Simulation summary

- Sc4AsTeSeS (Imma), Imma order with 50% unlike pairs: DFT-LDA density of states within about 0.4 eV of the Fermi level 0.444 states/eV per atom, energy relative to the P2/m order 0.438 meV/atom
- Ge6Si5C3 (Cm): BEEF-vdW density of states within about 0.4 eV of the Fermi level 0.059 states/eV per atom
- NiTeO (P4/nmm): GGA-PBEsol density of states within about 0.4 eV of the Fermi level 0.740 states/eV per atom
- Rh5CuAl6 (Cmmm): r2SCAN meta-GGA density of states within about 0.4 eV of the Fermi level 0.362 states/eV per atom, shear modulus (Hill average) 75.99 GPa, Young's modulus (Hill average) 202.2 GPa, Poisson's ratio (Hill average) 0.331, longitudinal speed of sound in a polycrystal 6.222 km/s, transverse speed of sound in a polycrystal 3.129 km/s
- AlMo (R-3m): r2SCAN+SOC density of states within about 0.4 eV of the Fermi level 0.613 states/eV per atom, energy relative to the C2/m structure 151.7 meV/atom
- Mo3PtS7Te (Pm): DFT-LDA density of states within about 0.4 eV of the Fermi level 0.150 states/eV per atom
- In3GaAl2PN5 (Cm): GGA-PBEsol density of states within about 0.4 eV of the Fermi level 0.063 states/eV per atom
- BaCaZn2Sn2 (Imm2), at 1 GPa: GGA-PBEsol density of states within about 0.4 eV of the Fermi level 0.316 states/eV per atom
- Pd3Ni4 (Imm2), spins ferromagnetic: r2SCAN meta-GGA density of states within about 0.4 eV of the Fermi level 1.072 states/eV per atom, spin polarisation near the Fermi level -72.65 %, largest spin moment on one atom 0.926 μB
- CdPbAs2 (Ama2): GAM density of states within about 0.4 eV of the Fermi level 0.273 states/eV per atom
- Cs3RbIr2Cl2Br10 (Pmm2): DFT-LDA density of states within about 0.4 eV of the Fermi level 0.861 states/eV per atom
- HfVPt2Se8 (P2/m), spins alternating (010) planes: HSE06+D3(BJ) density of states within about 0.4 eV of the Fermi level 0.289 states/eV per atom, largest spin moment on one atom 1.854 μB
- CdPd5Zn2 (P4_2/mmc): DFT-LDA density of states within about 0.4 eV of the Fermi level 0.359 states/eV per atom
- Cu2ZnSnS4 (Ama2), +0.8% uniaxial strain along [100]: GGA-PBEsol density of states within about 0.4 eV of the Fermi level 0.302 states/eV per atom, energy relative to the unstrained cell 0.245 meV/atom, uniaxial stress, positive in tension 0.493 GPa
- MgRuPtIn (P4/mmm): vdW-DF-cx density of states within about 0.4 eV of the Fermi level 0.733 states/eV per atom
- Ba2SrY3Ag3Sn3 (Imm2): OFR2 density of states within about 0.4 eV of the Fermi level 0.568 states/eV per atom